DFT results

cyclo-C(CH2CH3)CH2CH2CH2CH adsorption structure on Ni(111)
functional: rev-vdW-DF2
zero-point energy change on adsorption: -0.08 eV
net Bader charge on the adsorbate: -0.21 e
work function change on adsorption (one adsorbate per 0.85 nm²): -1.29 eV
highest harmonic wavenumber of the adsorbate: 3008 cm-1

α-cristobalite SiO2 (101) with silanol number α_OH = 4.9 nm⁻² (single silanols), surface O atom (bonded to H and Si, and to In of the adsorbate; donating an H bond to Cl; 0.1 Å above the adsorbate-free surface's top heavy atom) beside the adsorbed product of the step In-O-H* + HfCl4 → In-O-HfCl3* + HCl (earlier: InMe3 binds at O-H and loses Me as CH4, then H2O replaces the grafted group's Me with OH, releasing CH4 (twice)), coverage 0.61 × 10¹⁴ cm⁻²
functional: r²SCAN+rVV10
remark: the product may have lower forms
bond length O-H: 0.99 Å
bond length O-Si: 1.66 Å
bond length O-In (to the adsorbate): 2.24 Å
hydrogen-bond length from H to its acceptor (donated to Cl): 2.10 Å